DFT results

BBr2InO3Zn2 (R32, no. 155) by DFT-r2SCAN => density 3.76 g/cc, E_coh per atom 4.15 eV/atom
Fe7O8Zn (P-1, no. 2) by r²SCAN+U => density 5.93 g/cc, energy relative to competing phases 31 meV per atom
CCuKO3 (P21/m, no. 11) by r²SCAN+rVV10 => density 3.36 g/cc, energy relative to competing phases 20 meV per atom, E_coh per atom 5.04 eV/atom
AgB4Li4 (P-3m1, no. 164) by DFT-r2SCAN => density 2.80 g/cc, energy relative to competing phases 50 meV per atom, E_coh per atom 3.95 eV/atom, DOS at the Fermi level 0.19 per eV per atom
F6P2Se6W3 (P321, no. 150) by r²SCAN+rVV10 => density 5.61 g/cc, energy relative to competing phases 52 meV per atom, E_coh per atom 4.64 eV/atom
AgAl5Li2 (P4/mmm, no. 123) by DFT-r2SCAN => density 3.31 g/cc, energy relative to competing phases 70 meV per atom, E_coh per atom 3.07 eV/atom, DOS at the Fermi level 0.30 per eV per atom
Ga2N4ZnZr (R3m, no. 160) by r²SCAN+rVV10 => density 6.21 g/cc, energy relative to competing phases 20 meV per atom, E_coh per atom 5.04 eV/atom
N3Na (I-4m2, no. 119) by DFT-r2SCAN => density 1.44 g/cc, energy relative to competing phases 74 meV per atom, E_coh per atom 3.92 eV/atom; vs measured: N3Na (F5_1, trigonal, R-3m): density 1.846 g/cm³
ZrMo2O8 (C2/m) by r²SCAN+rVV10 => density 4.35 g/cc, energy relative to competing phases 26 meV per atom, E_coh per atom 6.25 eV/atom; vs measured: ZrMo2O8 (monoclinic, C2/c): density 4.771 g/cm³ (powder, X-ray density, X-ray diffraction)
AlF6In2Na (Fm-3m, no. 225) by r²SCAN+rVV10 => density 4.67 g/cc, energy relative to competing phases 51 meV per atom, E_coh per atom 4.44 eV/atom
Na2P2Sn (Cmc21, no. 36) by r²SCAN+rVV10 => density 3.22 g/cc, energy relative to competing phases 77 meV per atom, E_coh per atom 2.93 eV/atom
CaReB4 (Cmmm) by DFT-r2SCAN => density 7.23 g/cc, E_coh per atom 6.17 eV/atom, DOS at the Fermi level 0.115 per eV per atom